CaNi2Zn9 (space group I4_1/amd); DFT-r2SCAN; width of hyperbolic range: 0.00 eV; mean interband ε2 from 800 to 2500 nm: 51
La2CuZnAs2O2 (space group P-4m2); DFT-r2SCAN; width of hyperbolic range: 0.66 eV; mean interband ε2 from 800 to 2500 nm: 4.3
BaPt3Al5 (space group Cmcm); DFT-r2SCAN; width of hyperbolic range: 0.00 eV; mean interband ε2 from 800 to 2500 nm: 36
Ca5Pt2Au2 (space group Cmce); DFT-r2SCAN; width of hyperbolic range: 0.00 eV; mean interband ε2 from 800 to 2500 nm: 32
ScRu6Al5 (space group Immm); DFT-r2SCAN; width of hyperbolic range: 0.00 eV; mean interband ε2 from 800 to 2500 nm: 29
Mn3Fe4 (space group I4/mmm); DFT-r2SCAN; width of hyperbolic range: 0.00 eV; mean interband ε2 from 800 to 2500 nm: 49
MgAg2Ga3 (space group Cmmm); DFT-r2SCAN; width of hyperbolic range: 0.00 eV; mean interband ε2 from 800 to 2500 nm: 69
Ca3Cu4Zn4 (space group Immm); DFT-r2SCAN; width of hyperbolic range: 0.00 eV; mean interband ε2 from 800 to 2500 nm: 37